Within PW91, Co<sub>3</sub>Ir<sub>3</sub>MoTi in P-4m2 ((001)-plane biaxial strain: -1%) is found to have a calculated E<sub>g</sub> of 0.00 eV. Within DFT-r2SCAN, defect chalcopyrite mercury gallium sulfide is found to have a calculated E<sub>g</sub> of 2.05 eV. Experiment gives HgGa2S4 (I-4) a band gap of 2.84 eV (300 K, same data interpreted as direct gap, unpolarized, optical measurements). Within optB86b-vdW, VPbO<sub>3</sub> in P4mm (magnetic moments reversed on every other (110) plane) is found to have a calculated E<sub>g</sub> of 0.20 eV. Ba<sub>2</sub>OI<sub>2</sub> in Cmmm (+2% uniaxial deformation along [010], cell otherwise fixed) was studied in HSE06@PBE, where its calculated E<sub>g</sub> equals 3.55 eV. Within HSE06@PBE, ditantalum pentoxide in Cmmm ((010)-plane biaxial strain: -1.5%) is found to have a calculated E<sub>g</sub> of 4.13 eV. Experimentally, Ta2O5 (phase not stated) has a band gap of 4.0 eV (n-type). Within TPSS, chalcopyrite silver gallium disulfide in I-42d is found to have a calculated E<sub>g</sub> of 1.23 eV. In the lab, it shows a band gap of 2.7 eV (300 K, thermal gap). gallium monosulfide in P-6m2 (same cell size and shape as GaSe) was studied in HSE06@PBE, where its calculated E<sub>g</sub> equals 1.60 eV. As measured, unstrained GaS (P63/mmc) has a band gap of 2.4 eV (approximate). Within LDA+U, Ti<sub>3</sub>SrBa<sub>2</sub>O<sub>9</sub> in P-3m1 is found to have a calculated E<sub>g</sub> of 2.21 eV. GaSc<sub>2</sub>N<sub>3</sub> in P-3m1 (same cell size and shape as Sc<sub>2</sub>InN<sub>3</sub>) was studied in GW (G0W0 from LDA), where its calculated E<sub>g</sub> equals 1.96 eV. Within DFT (LDA), α-titanium aluminium carbide 312 (+3% uniaxial deformation along [11-20], cell otherwise fixed) is found to have a calculated E<sub>g</sub> of 0.00 eV. In the lab, unstrained Ti3AlC2 (MAX phase, P63/mmc) shows a band gap of 0 eV (a metal, no gap). ordered In<sub>0.75</sub>Ga<sub>0.25</sub>Te in I422 was studied in DFT-PBEsol, where its calculated E<sub>g</sub> equals 0.00 eV. Zr<sub>2</sub>Hf<sub>2</sub>S<sub>3</sub>Se<sub>5</sub> in P3m1 was studied in HSE06@PBE, where its calculated E<sub>g</sub> equals 0.94 eV.